Simulation summary

SrO in P63/mmc, -1% biaxial strain in the (11-20) plane; DD-r2SCANH; strong optical absorption onset E_onset at 10 μm⁻¹ 5.864 eV; R at 589 nm 8.515 %; RI at 589 nm 1.824; k (589 nm) 0.000; RI at 193 nm 2.155; k (193 nm) 0.223; vs observed: unstrained SrO (rock-salt, Fm-3m): refractive index 1.87 (at 589 nm)
TlHgF3 in Pm-3m, #221; DD-PBE0; strong optical absorption onset E_onset at 10 μm⁻¹ 6.132 eV; R at 589 nm 7.158 %; RI at 589 nm 1.731; k (589 nm) 0.000; RI at 193 nm 2.798; k (193 nm) 0.897
Ag2CdSiS2Se2 in C2, #5, +1.6% biaxial strain in (001), no Poisson relaxation; HSE06 hybrid DFT; strong optical absorption onset E_onset at 10 μm⁻¹ 3.327 eV; R at 589 nm 19.14 %; RI at 589 nm 2.546; k (589 nm) 0.143; RI at 193 nm 2.089; k (193 nm) 1.388
NaHSe in P4/nmm, #129, using the NaHS cell parameters; HSE06+D3; strong optical absorption onset E_onset at 10 μm⁻¹ 5.526 eV; R at 589 nm 9.562 %; RI at 589 nm 1.895; k (589 nm) 0.000; RI at 193 nm 2.635; k (193 nm) 0.730